Simulation summary

- NaScC2O6 (R-3): diffusion Monte Carlo on cohesion (with LDA's fixed nodes) DMC atomization energy per atom 5.95 eV per atom
- RhOsSb5Se (P1): r2SCAN+rVV10 crystal density 8.39 g/cm^3, formation energy ΔEcp relative to the most competing phases 33 meV atom⁻¹, cohesive energy 4.17 eV per atom
- chalcopyrite LiInSe2 (I-42d): DFT (r2SCAN) cell volume per atom 26.3 Å³ per atom
- Co2LiAsO6 (C2/m), spin polarisation off: r2SCAN+U formation energy per atom -1.50 eV per atom
- gadolinium aluminum silicide (GdAl2Si2) (P-3m1): DFT (r2SCAN) shear modulus μ 45 GPa, tensile modulus 113 GPa
- europium iridium phosphide (Eu2Ir5P2) (R-3m): DFT (r2SCAN) K0 186 GPa
- Ca4SbPO (P4/nmm): r2SCAN+rVV10 computed band-gap energy 1.38 eV
- Gd-Mg-Pt compound GdMg4Pt (P-62m): DFT (r2SCAN) magnetization M 1.33 μB/atom